DFT results

1. HfTiTa2Si8 (No. 3): r2SCAN shortest distance from Ta to its first shell of neighbours 2.602 Å, longest distance from Ta to its first shell of neighbours 3.252 Å
2. Ta2Nb2CN3 (No. 8): r2SCAN shortest distance from Ta to its first shell of neighbours 2.198 Å, longest distance from Ta to its first shell of neighbours 2.235 Å
3. WMo2TaO8 (No. 10): r2SCAN shortest distance from Ta to its first shell of neighbours 1.999 Å, longest distance from Ta to its first shell of neighbours 2.028 Å
4. TaNb3Co4P4 (No. 6): r2SCAN shortest distance from Ta to its first shell of neighbours 2.553 Å, longest distance from Ta to its first shell of neighbours 2.991 Å
5. ordered Ta0.3Nb0.7 (No. 12): r2SCAN shortest distance from Ta to its first shell of neighbours 2.840 Å, longest distance from Ta to its first shell of neighbours 2.885 Å
6. Ta2O5 (No. 12): HSE06 shortest distance from Ta to its first shell of neighbours 1.847 Å, longest distance from Ta to its first shell of neighbours 2.071 Å
7. M-type LuTaO4 (C2/c): HSE06 shortest distance from Ta to its first shell of neighbours 1.861 Å, longest distance from Ta to its first shell of neighbours 1.944 Å
8. Ta2NiAs (P21/m): r2SCAN shortest distance from Ta to its first shell of neighbours 2.575 Å, longest distance from Ta to its first shell of neighbours 3.105 Å
9. Ta2PdS6 (No. 12): r2SCAN+D3(BJ) shortest distance from Ta to its first shell of neighbours 2.478 Å, longest distance from Ta to its first shell of neighbours 2.602 Å
10. VSn2TaTe7Se (No. 6): r2SCAN+D3(BJ) shortest distance from Ta to its first shell of neighbours 2.745 Å, longest distance from Ta to its first shell of neighbours 2.809 Å